DFT results

Rh7Tl (Fm-3m) was studied in DFT (r2SCAN), where its ρ equals 13.15 g/cm^3, its ⟨dNN⟩ equals 2.743 Å, its unit cell dimension a equals 7.758 Å and its average Tl-site bond length (12 nearest neighbors) equals 2.743 Å.
Ru2NiAl (P4/mmm, No. 123) was studied in DFT (r2SCAN), where its ρ equals 9.444 g/cm^3, its ⟨dNN⟩ equals 2.542 Å, its unit cell dimension a equals 4.142 Å, its c-axis lattice parameter equals 2.949 Å and its average Ni-site bond length (8 nearest neighbors) equals 2.542 Å.
Ni2Co3RuSi4 (C2/m, No. 12) was studied in DFT (r2SCAN), where its ρ equals 7.103 g/cm^3, its ⟨dNN⟩ equals 2.333 Å, its unit cell dimension a equals 9.684 Å, its b-axis length equals 7.488 Å, its c-axis lattice parameter equals 8.128 Å and its β (conventional cell) equals 126.4 deg.
Within DFT (r2SCAN), Bi2SiN2O2 (P-3m1, No. 164) is found to have a ρ of 7.069 g/cm^3, a ⟨dNN⟩ of 2.004 Å, a unit cell dimension a of 3.896 Å, a c-axis lattice parameter of 9.045 Å and an average Si-site bond length (2 nearest neighbors) of 1.599 Å.